## amorphous InGaZnO₄, O atom (bonded to 2 In and 2 Zn; 3.70 Å from the defect) at interstitial H (charge +1; as a hydroxyl; nearest metals Ga at 2.3 Å, In at 2.6 Å, Ga at 2.6 Å, Zn at 2.7 Å and Ga at 2.9 Å)
LAK on r²SCAN geometries results
remark: such values missed their lab check; a learned potential made the glass
¹⁷O quadrupole coupling C_Q (eQV_zz/h): -3.05 MHz